Computed values

At the TASK level, an O vacancy with added F near the interface of orthorhombic Hf0.5Zr0.5O2(100) on amorphous SiO2 (1.9 Å into the amorphous SiO2 from interface 1) (remark: one site in one model; shallow levels aren't counted) shows an equilibrium defect charge state for E$_F$ at the orthorhombic Hf$_{0.5}$Zr$_{0.5}$O$_2$ VBM of 1 e and a lowest-formation-energy charge state at the CBM of orthorhombic Hf$_{0.5}$Zr$_{0.5}$O$_2$ of -1 e. At the HISS level, an O vacancy with added S near the interface of SiO2 on Si0.5Ge0.5(001) strained to Si (0.3 Å into the Si0.5Ge0.5 from interface 1) (remark: one site in one model; not checked against measurements) shows a binding energy of S relative to a free S atom (positive if bound), charge state 0 before and after binding of 4.89 eV, an energy gain upon attaching an isolated sulfur atom with the electron chemical potential at the VBM of Si$_{0.5}$Ge$_{0.5}$ of 4.89 eV, an energy released on binding a free S atom with the Fermi level in the middle of the Si$_{0.5}$Ge$_{0.5}$ band gap of 4.89 eV and a binding energy relative to an isolated S atom with the Fermi level at the conduction band minimum of Si$_{0.5}$Ge$_{0.5}$ (positive = bound) of 4.89 eV. At the PBEsol on r²SCAN geometries level, dissolved Fe in ScAl (space group Pm-3m) (rich limits set by the pure elements or spontaneous vacancies, ignoring other compounds) (remark: the same calculation in r2SCAN missed its lab check; this route is in doubt) shows an equilibrium E$_a$ for Al-vacancy-assisted diffusion from the ground-state site, Sc-rich of 3.19 eV and an equilibrium E$_a$ for Al-vacancy-assisted diffusion from the ground-state site, Al-rich of 4.22 eV. At the RPBE//rev-vdW-DF2 level, the reaction Ir(EtCp)* + O* → Ir* + cyclo[C(CH2CH3)(O)CHCHCHCH]* on Ir(100) (remark: this method puts whole depositions too far uphill) shows a ΔE$_r$ (each adsorbed species calculated separately) of 1.24 eV. According to ωB97M-V//ωB97X-D3(BJ), the gas-phase protolysis WH3F3 + H2 → WH4F2 + HF (remark: this method missed its lab check on activation energies; the saddle lies below the separated products) has an enthalpy of the singlet transition state relative to the separated reactants at 298 K of 109.8 kJ/mol. At the transition-state theory on HSE06-D3(BJ)//r²SCAN+rVV10 with a ωB97M-V cluster correction level, the reaction O-H* + SnBr4 → O-SnBr3* + HBr (first ligand exchange) on OH-terminated α-cristobalite SiO$_2$(101) with 4.9 OH nm⁻² as single silanols (simulation box cross-sectional area: 1.63 nm2) (remark: r2SCAN+rVV10 missed its lab check on barriers; the products lie above the transition state) shows a lg(k/s⁻¹) for passage over the barrier from the adsorbed state at 300 °C of 3.7 and a lg(k/s⁻¹) for passage over the barrier from the adsorbed state at 400 °C of 4.9. At the r2SCAN meta-GGA level, the 13 non-hydroxyl O atoms (those within 4 Å of the defect) at interstitial H (charge +1; as a hydroxyl; nearest metals Ga at 2.2 Å, Zn at 2.4 Å, Zn at 2.6 Å, Ga at 2.9 Å and In at 2.9 Å) in amorphous In-Ga-Zn-O (In:Ga:Zn = 2:1:3) (remark: not checked against measurements; a learned potential made the glass; without the cell's charged background, about 0.2 eV higher per unit of positive charge) shows a mean initial-state O 1s core-level shift (CLS) in binding energy vs. the same atoms without the defect of 0.14 eV. According to PBE0-D3(BJ)/SMD//B3LYP-D4, the aqueous reaction HF + SiF3(CH2CH2SiH3) → SiH3(CH2CH3) + SiF4 (undissociated molecules at 1 mol/L in pure water, no explicit solvent) (remark: checked against only a few measurements; the continuum hydrates HF too weakly) has a Gibbs free energy change for the reaction at 25 °C of -98.1 kJ/mol. At the r²SCAN+rVV10 with HSE06 band edges level, As on Te's site in Mg3CdTe4 (space group P-43m) (an ordered alloy) (remark: this method missed its lab check) shows a maximum stable charge state of 1 e and a minimum stable charge q$_{min}$ of -1 e. At the r2SCAN meta-GGA level, substitutional Mn on the Al site at the As-core undissociated 60° dislocation in AlAs (space group F-43m, no. 216) (Burgers vector 1/2⟨110⟩, line along ⟨110⟩, glide plane (111), core structure: glide set, with a 5/7 ring and a single period, one defect per 16.1 Å of line) (remark: this method missed its lab check in Si; includes the potential of a charged line, which depends on the cell) shows a segregation energy from the bulk (charge state -1) to the dislocation core (charge state +1), Fermi level at mid-gap, sign chosen so that positive means attraction of 0.30 eV, a dislocation binding energy of the defect with charge +1, positive if attractive of 1.68 eV and a dislocation binding energy of the defect with charge -1, positive if attractive of 0.42 eV. According to rev-vdW-DF2, C2H5 adsorbed on Al-terminated Al3Ta(110) precovered with 4.3 C2H5 per nm² (1.4 nm² cell) (remark: this method missed its lab check on clean surfaces) has an E$_f$ (vs. CH$_4$(g), H$_2$(g)) of 1.41 eV and a change in adsorbate binding energy from the clean surface (positive = weakened, negative = strengthened) of 0.41 eV. According to PBE0-D3(BJ) on r²SCAN+rVV10 geometries, one Kr atom in glassy Y$_2$Si$_2$O$_7$ (at one cell's bottleneck, in a ring of 2 Y, 5 Si and 7 O atoms, centred 1.41 Å from the nearest atom of the undisturbed glass, closest contact Kr to O 2.57 Å) (remark: not checked against measurements; a learned potential made the glass; bonds of the glass change; a lower path may be missing) has a permeation activation energy E$_P$ (maximum along the most favorable pathway through the glass, measured from the free gas) of 3.97 eV and a diffusion energy barrier ΔE$_{diff}$ (top of the easiest pathway through the glass, with the lowest-energy site as zero) of 3.12 eV. At the ωB97M-V/C-PCM//B3LYP-D4 level, the B(OH)$_2$-OSi(OH)$_3$ + H$_3$O⁺ acid hydrolysis reaction in water (B-O cleavage, borosilicate glass cluster model) (1 M etchant, 4 more waters treated explicitly, associative channel) (remark: this method missed its lab check; in ωB97M-V/SMD it lies below a neighboring minimum, so is no barrier from that side; probably too high, as the hydronium must stay beside the bond) shows a relative Gibbs energy of TS2 (hydrogen transfer, 25 °C, separated reactants as zero) of 65.3 kJ/mol. According to r²SCAN on r²SCAN+rVV10 geometries, an O atom (in a molecule with no bond to the surface; bonded to H and C; donating an H bond to O) of intact adsorbed CF3COOH on OH- and H-passivated Si(100)-2×1 (one of each per dimer, OH lining one side of the row and H the other) (0.85 nm⁻² coverage) (remark: the surface is metastable, as it has a lower form; at best metastable, as a reacted form is lower) has a ground-state q$_{Bader}$(O) of -1.24 e. At the harmonic transition-state theory on r²SCAN+rVV10//rev-vdW-DF2 level, the reaction Hf(cyclo[CCHCHCHCH])(CH3)2(Cp)* → Hf(CH3)2(Cp)* + cyclo[CCHCHCHCH]* on Hf/N-terminated HfN(100) (remark: the same calculation in rev-vdW-DF2 missed its lab check on barriers; a much lower path may exist) shows a log10 k$_{fwd}$ (s⁻¹) at 200 °C of -14.3, a log10 k$_{fwd}$ (s⁻¹) at 300 °C of -9.5, a log10 k$_{fwd}$ (s⁻¹) at 400 °C of -6.2 and a log10 of the reverse reaction rate per site in s⁻¹ at unit coverages and 300 °C of -8.6. At the r2SCAN meta-GGA level, diffusion of interstitial B in zincblende SZn (path: the lowest for long-range travel, charge +3) (remark: a rival form or path lies close; not checked against measurements) shows a migration volume (positive if pressure raises the barrier) of -7.6 Å³, a strain derivative of the migration barrier for biaxial strain in the (001) plane (tensile positive), minimum over orientations of 26 meV/%, a strain derivative of the migration barrier for biaxial strain in the (001) plane (tensile positive), maximum over orientations of 32 meV/%, a lowest (signed) strain coefficient of the migration energy among orientations, under uniaxial tension along [110] of -20 meV/% and a maximum strain derivative of the migration barrier over orientations, uniaxial stress along [110] (tensile strain positive) of 46 meV/%.